## (11-20) ZnMg3O4 surface in P3m1, film thickness 4.8 Å
revPBE results
ionization potential: 4.79 eV

## InAlN2 in Pmn21
PBEsol results
mean atomic volume: 12.7 Å³/atom

## WSeTe in P-3m1, freestanding sheet, thickness 1 layer
rSCAN results
remark: doubtful
ionization potential: 5.55 eV

## (11-20) Bi2SnPb surface in P3m1, film thickness 7.6 Å
PBE results
surface energy γ: 0.28 J/m²

## Hf2S in P63/mmc, neutral hafnium vacancy defect (Vac_Hf), supercell size: 24 atoms
PBE results
average outward relaxation of the first-neighbor shell around the defect: 0.005 angstrom
largest displacement magnitude among host-lattice atoms: 0.058 angstrom

## Na3VO4 in I-42m
PBEsol results
unit cell dimension a: 4.993 angstrom
c lattice constant: 9.496 angstrom

## (1 0 0) TaYO4 surface in P21, film thickness 5.2 Å
HSE06@PBE results
CBM depth below vacuum: 3.23 eV

## WTaSe4 in P-6m2, neutral tantalum vacancy defect (Vac_Ta), 24-atom supercell, elemental reference states
PBE results
remark: doubtful: it includes the strain energy of another functional's geometry
formation enthalpy: 3.65 eV

## Sb2S3 in C2/m, freestanding sheet, thickness of 2 layers
HSE06@PBE results
calculated minimum direct band gap: 1.697 eV
experimental value: bulk Sb2S3 (Pnma): smallest direct gap 1.72 eV (single crystal, direct, optical absorption)

## Cu7Pd in Pmmm, cadmium at the copper position (Cd_Cu) (site 4 of 4), 14.3% Cd doping
LDA results
electronic DOS in a window of about ±0.4 eV centered on the Fermi energy: 0.303 states/eV per atom

## Ga2AlBN2As2 in Pm
PBEsol results
mean atomic volume: 14.6 Å³/atom

## Al2PdLi in Fm-3m, nickel at the palladium position (Ni_Pd), 12.5% Ni doping
r2SCAN results
unit cell dimension a: 6.031 angstrom
average of the 8 shortest interatomic distances from the doping site: 2.536 angstrom
change in average atomic volume: -1.349 %

## (1 1 0) AlGaTaSc surface in Pmm2, film thickness 4.7 Å
PBEsol results
average nearest-neighbor distance: 2.731 angstrom
slab thickness between the outermost nuclei: 2.687 angstrom
minimum interatomic distance: 2.560 angstrom

## VZrSi4 in F222
WC results
electronic DOS in a window of about ±0.4 eV centered on the Fermi energy: 0.336 states/eV per atom

## (1 0 0) monoclinic CoGe surface, film thickness 17.1 Å
PBEsol results
vacuum work function: 4.57 eV

## spinel In2ZnO4, neutral antisite zinc on the indium sublattice (Zn_In), supercell size: 28 atoms
r2SCAN results
net spin magnetic moment per cell: 1 Bohr magnetons
highest spin moment of any atom: 0.122 Bohr magnetons